Calculated properties

formula & space group & case & theory & calculated electronic band gap [eV] \\
\hline
cubic Mg6GeO8 & Fm-3m & -3% equibiaxial strain in (001) & DFT (PBEsol) & 4.43 \\